Within transition-state theory on rev-vdW-DF2//r2SCAN+rVV10, the reaction MoF6 → MoF5* + F* at a full inhibitor layer of butanal (bound by butanal → C4H7O* + ½ H2; 4.0 per nm²) on bare W(110) (1.48 nm² cell, gas at 10 Pa) (remark: not checked against measurements; from a constrained structure, not a true saddle; the adsorbed precursor is ionized, so this holds only at about one per cell; the top may be a constrained point on the way into the layer; with estimated vibrations) is found to have a log10(k/s⁻¹) from the adsorbed state at 400 °C of 6.9.
Within r2SCAN+rVV10, HfCl4 adsorbed on a full inhibitor layer of dichlorodimethylsilane (bound by SiMe2Cl2 + H* → SiC2H6Cl* + HCl; 3.3 per nm²) on a-HfO$_{2}$ with a surface OH coverage of 6.7 per nm² (1.19 nm² cell) (remark: not checked against measurements; one patch of a glass that a learned potential made) is found to have an adsorption energy for molecular (undissociated) adsorption, negative if favorable of -0.69 eV.
Within transition-state theory on r2SCAN+rVV10, the reaction Ru(tmm)(CO)3 → Ru(tmm)(CO)2* + CO (Ru(tmm)(CO)3 = tricarbonyl(trimethylenemethane)ruthenium) at a full inhibitor layer of (dimethylamino)trimethylsilane (bound by SiMe3(NMe2) + H* → SiC3H9* + C2H7N; 3.4 per nm²), less one molecule per cell, on OH- and H-passivated Si(100)-(2×1) with one of each on every dimer and the OH groups lined up on a single side of the row (1.18 nm² cell, gas at 10 Pa) (remark: not checked against measurements; from a constrained structure, not a true saddle; with estimated vibrations) is found to have a log10(r$_{net}$ / s⁻¹) per site at 150 °C, competing reactions neglected of -16.1, a log10(r$_{net}$ / s⁻¹) per site at 250 °C, competing reactions neglected of -13.1 and a log10(r$_{net}$ / s⁻¹) per site at 350 °C, competing reactions neglected of -11.0.
The reaction C2H5S* + H2 → C2H6S + H* at a full inhibitor layer of diethyl sulfide (bound by Et2S → C2H5S* + C2H5*; 2.5 per nm²) on bare (0001) face of ruthenium (1.57 nm² cell, gas at 10 Pa) was studied in transition-state theory on r2SCAN+rVV10 (remark: this method missed its lab check on layers' densities and losses; a bond of the adsorbed molecule is much longer than in the gas; the loss may only thin the layer; the reference surface relaxed to a lower form), where its log10(r$_{net}$ / s⁻¹) per site at 150 °C, competing reactions neglected equals -12.6, its log10(r$_{net}$ / s⁻¹) per site at 250 °C, competing reactions neglected equals -8.8, its log10(r$_{net}$ / s⁻¹) per site at 350 °C, competing reactions neglected equals -6.2 and its log10(r$_{net}$ / s⁻¹) per site at 450 °C, competing reactions neglected equals -4.4.
The reaction O-H* + SiH(NMe2)3 → O-SiH(NMe2)2* + HNMe2 (SiH(NMe2)3 = tris(dimethylamino)silane) at a full inhibitor layer of (dimethylamino)trimethylsilane (bound by SiMe3(NMe2) + H* → SiC3H9* + C2H7N; 0.7 per nm²) on methyl-terminated amorphous SiO$_{2}$ with residual OH (2.8 Si-CH$_{3}$ and 1.4 OH per nm²), a model of SiOCH (1.45 nm² cell, gas at 10 Pa) was studied in transition-state theory on HSE06-D3(BJ)//r2SCAN+rVV10 (remark: not checked against measurements; one patch of a glass that a learned potential made; the slab may have a lower form; with estimated vibrations), where its log10(k/s⁻¹) from the adsorbed state at 250 °C equals -10.2.
The reaction GaMe3 → GaMe2* + Me* (GaMe3 = trimethylgallium) at a full inhibitor layer of aniline (bound by aniline → C6H6N* + ½ H2; 4.5 per nm²) on TiN (100), bare (1.78 nm² cell) was studied in optB88-vdW//r2SCAN+rVV10 (remark: not checked against measurements; from a constrained structure, not a true saddle), where its ΔE$_{TS}$ (vs. separated reactants) equals 1.83 eV, its ΔE‡ (from the adsorbed state) equals 2.37 eV and its ΔE‡ shift of the TS level by the inhibitor (inhibited − uninhibited, best site on each) equals 1.89 eV.
Bis(ethylcyclopentadienyl)ruthenium adsorbed on a full inhibitor layer of octylphosphonic acid (bound by OctPO3H2 → PC8H18O3* + ½ H2; 5.4 per nm²) on bare Cu(111) (1.48 nm² cell) was studied in r2SCAN+rVV10 (remark: not checked against measurements), where its adsorption energy for molecular (undissociated) adsorption, negative if favorable equals -0.49 eV.
The reaction Ru(EtCp)2 → C14H17Ru* + H* (by C-H scission; Ru(EtCp)2 = bis(ethylcyclopentadienyl)ruthenium) at a full inhibitor layer of (dimethylamino)trimethylsilane (bound by SiMe3(NMe2) + H* → SiC3H9* + C2H7N; 2.7 per nm²), less one molecule per cell, on amorphous MoO$_{3}$ with 4.1 × 10¹⁴ OH/cm² (model of Mo native oxide) (1.46 nm² cell, gas at 10 Pa) was studied in transition-state theory on HSE06-D3(BJ)//r2SCAN+rVV10 (remark: not checked against measurements; a lower path may exist; a surface atom is drawn up, over an unknown barrier; from a constrained structure, not a true saddle; one patch of a glass that a learned potential made; with estimated vibrations), where its k$_{B}$ T² d ln k/dT for the reaction from the adsorbed state at 250 °C equals 1.07 eV, its log10(k/s⁻¹) from the adsorbed state at 250 °C equals 3.3, its log k$_{b}$ (base 10, backward reaction, s⁻¹) at 250 °C equals 8.1 and its log10(r$_{fwd}$ / s⁻¹) per site at 250 °C, reverse reaction neglected equals -1.4.
H2 adsorbed on a full inhibitor layer of iodoethane (bound by EtI → C2H5* + I*; 2.6 per nm²) on bare (110) face of molybdenum (1.54 nm² cell) was studied in transition-state theory on optB88-vdW//r2SCAN+rVV10 (remark: r2SCAN+rVV10 missed its lab check on layers' densities and losses), where its lg(k$_{des}$/s⁻¹), molecular desorption, T = 150 °C equals 11.8, its lg(k$_{des}$/s⁻¹), molecular desorption, T = 250 °C equals 11.8, its lg(k$_{des}$/s⁻¹), molecular desorption, T = 350 °C equals 11.8 and its lg(k$_{des}$/s⁻¹), molecular desorption, T = 450 °C equals 11.7.